Calculated properties

[r2SCAN meta-GGA] monoclinic Nb₃Al₅Ga₆MgO₂₄ (Cm), (101̄)-oriented surface: surface energy = 1.2 J/m^2